Simulation summary

Compound	Space group	System	Theory	Result	measured
rock-salt ScSe	Fm-3m	-	r²SCAN	minimum principal-axis plasma energy ħω_p,min 6.01 eV; middle principal plasma frequency normalised by the highest 1; solar absorptance α$_{s}$ (flat surface) 36 %; T$_{vis}$ (daylight, 200 nm thick film) 1 %; −ε′/ε″ (555 nm) 0.95; power reflection coefficient at 555 nm 48 %	-
ScAl(BO3)2	R-3	-	r²SCAN	lattice thermal conductivity along the most conductive direction at room temperature (r2SCAN) 22.80 W m-1 K-1	-
Cu$_{2}$ZnGeTeS$_{3}$	Cm	-	phonons at Γ and the response to a field (r²SCAN)	total (electronic + ionic) dielectric constant passed to AMSET 12.2; effective POP energy 33 meV	-
MnPt$_{7}$Ge$_{2}$	I4/mmm	-	r²SCAN	rigidity modulus 63 GPa; tensile modulus 171 GPa	-
ScFe$_{4}$Ga$_{4}$Al$_{4}$	I4/mmm	-	r²SCAN	formation energy -0.3 eV atom⁻¹	-
Ni$_{7}$PtGe$_{8}$	P$\bar{1}$	(010) surface, spin-unpolarized	r²SCAN	specific surface energy 1.4 J m-2	-
FeBe5	F-43m	-	r²SCAN	formation energy 0.0 eV atom⁻¹	-
Mn2Co3Si	P-3m1	-	r²SCAN	largest site-resolved magnetic moment 3.05 μ_B; μ$_{0M}$ 1.58 T; unsigned degree of spin polarisation at E$_{F}$ 100 %; magnetic energy difference ΔE = E$_{other}$ − E$_{FM}$ (lowest-energy other order) 75 meV per magnetic atom	-
Cs2S3	Cmc21	-	r²SCAN+rVV10	bulk elastic modulus 15 GPa	-
InSiS$_{3}$	P$\bar{3}$1m	-	HSE06	ε$_{∞}$ 4.91; frequency of the softest optical mode at the Brillouin-zone center 57 cm^-1; max. Gamma-point phonon frequency (incl. LO/TO splitting) 603 cm^-1	-
Bi$_{2}$OS$_{2}$	P4/nmm	-	derived from AMSET without the carriers' screening of phonons (r²SCAN's bands fitted to HSE06's, with spin-orbit coupling), and from the phonons' Boltzmann equation (r²SCAN+rVV10)	ZT_max (n-type, T = 600 K, κ$_{ph}$ scaled from 300 K) 0.53	-
β-Ga$_{2}$O$_{3}$	C2/m	-	HSE06 with spin-orbit coupling where it matters, averaged at 300 K, over all directions	⟨m$_{h}$*⟩ (HSE06) 3.12 m_e	-
cubic perovskite BaNbO3	Pm-3m	double counting: following, kelvin: 600, wavelength: 633	r²SCAN+DMFT at 600 K with no U on the anions	paramagnetic gap from the DMFT optics calculation 0.0 eV; visible light transmittance of a 10 nm metal film (DMFT) 91 %	-
ZrSnO$_{3}$	R3m	-	r²SCAN	ρ 5.83 g/cc; energy relative to competing phases 149 meV atom⁻¹; energy of cohesion 6.15 eV atom⁻¹	-
SrPtGe	P2$_{1}$3	-	r²SCAN	avg. imaginary dielectric constant from band-to-band transitions (800–2500 nm) 22.8; average C$_{abs}$/V of a small sphere in water (λ = 700–1350 nm) 6.1 μm² per μm³; average C$_{abs}$/V of a small sphere in water (λ = 400–700 nm) 17.8 μm² per μm³	-
CaIr$_{2}$Ge$_{2}$	I4/mmm	-	r²SCAN	volume per atom 18 Å³/atom	-
beta-LiGaO$_{2}$	-	-	HSE06	calculated band gap 5.1 eV	band gap 5.2 eV
Bi$_{2}$TeS$_{2}$	Pnma	-	r²SCAN+rVV10	volume per atom 30 Å³/atom	-
Ga$_{4}$Sb$_{2}$O$_{9}$	Pbam	-	r²SCAN	κ$_{ph}$,a (300 K, r2SCAN BTE) 3.59 W m-1 K-1; lattice thermal cond. κ$_{latt}$ ∥ b (T = 300 K, r2SCAN, Boltzmann eq.) 4.46 W m-1 K-1; lattice contribution to the c-axis thermal conductivity at room temperature from Boltzmann transport theory at the r2SCAN level 4.84 W m-1 K-1; phonon mean-free-path at a normalised accumulated thermal conductivity of 0.5 at room temperature (Peierls–Boltzmann equation, r²SCAN) 72.8 nm; Tr(κ$_{L}$)/3 of the isotopically pure material at room temperature (BTE, r2SCAN functional) 4.31 W m-1 K-1; four-phonon scattering fraction for heat-carrying modes at room temperature from the Boltzmann transport equation with r2SCAN 19.7 %	-
La$_{3}$SbN$_{2}$	P2$_{1}$/m	-	r²SCAN	calculated band gap 1.2 eV	-
Al4GeSb2Te	I-42m	temperature: 300, mass of: Al, mass: 69.7	Boltzmann equation in r²SCAN+rVV10, with Al's mass set to 69.7	average lattice thermal conductivity at room temperature (BTE, r2SCAN) with the atomic mass of one element changed 17.43 W m-1 K-1; phonon thermal conductivity κ$_{ph}$ in the highest-κ direction at room temperature, from the Boltzmann equation with r2SCAN and a modified mass for one element 17.72 W m-1 K-1; κ$_{lat}$ along the lowest-conductivity axis (T = 300 K, BTE, r²SCAN, mass of one atomic species changed) 16.85 W m-1 K-1; r2SCAN-BTE phonon thermal conductivity anisotropy factor (highest/lowest direction) at room temperature after changing the atomic mass of one element 1.05; isotopically pure average lattice thermal conductivity at room temperature (r2SCAN, BTE, one element's mass changed) 17.71 W m-1 K-1; r²SCAN BTE mode-averaged phonon linewidth normalized by frequency at room temperature with mass substitution on one element 0.61 %	-
Hf$_{2}$Ti$_{2}$C$_{3}$	C2/m	-	r²SCAN	formation energy -1.0 eV atom⁻¹	-
LiMgAlMo$_{3}$O$_{12}$	R$\bar{3}$	-	HSE06	volume per atom 15 Å³/atom	-
Y5Ge2O12	C2/m	-	r²SCAN	volume per atom 13 Å³/atom	-
MgAl$_{2}$GeN$_{4}$	Pmn2$_{1}$	-	G₀W₀@r²SCAN (with r²SCAN's spin-orbit coupling added)	calculated direct bandgap E$_{g}$,dir (G0W0 with SOC) 5.47 eV; calculated E$_{g}$,dir − E$_{g}$ (G0W0+SOC) 0.00 eV	-
wolframite InTaO4	P2/c	temperature: 300, mass of: In, mass: 69.7	Boltzmann equation in r²SCAN, with In's mass set to 69.7	average lattice thermal conductivity at room temperature (BTE, r2SCAN) with the atomic mass of one element changed 12.42 W m-1 K-1; phonon thermal conductivity κ$_{ph}$ in the highest-κ direction at room temperature, from the Boltzmann equation with r2SCAN and a modified mass for one element 15.89 W m-1 K-1; κ$_{lat}$ along the lowest-conductivity axis (T = 300 K, BTE, r²SCAN, mass of one atomic species changed) 9.13 W m-1 K-1; r2SCAN-BTE phonon thermal conductivity anisotropy factor (highest/lowest direction) at room temperature after changing the atomic mass of one element 1.74; isotopically pure average lattice thermal conductivity at room temperature (r2SCAN, BTE, one element's mass changed) 12.43 W m-1 K-1; r²SCAN BTE mode-averaged phonon linewidth normalized by frequency at room temperature with mass substitution on one element 1.39 %	-
Fe$_{7}$Ni$_{5}$	Cmmm	-	r²SCAN	rigidity modulus 64 GPa; tensile modulus 171 GPa	-
Sr$_{2}$MnRuO$_{6}$	I4/m	(103) surface	r²SCAN	specific surface energy 1.2 J m-2	-
LaAg2Sb2	P4/nmm	(101) surface	r²SCAN+rVV10	E$_{vac}$ − E$_{F}$ 3.6 eV	-
UMn	I213	-	r²SCAN	ρ 13.87 g/cc; energy relative to competing phases 208 meV atom⁻¹; energy of cohesion 4.25 eV atom⁻¹; DOS at the Fermi level 1.42 per eV per atom	-
body-centered cubic SF$_{6}$	-	(100) surface	r²SCAN+rVV10	specific surface energy 0.1 J m-2	-
ordered GaTe$_{0.25}$Se$_{0.75}$	P6$_{3}$mc	-	r²SCAN+D4	formation energy -0.6 eV atom⁻¹	-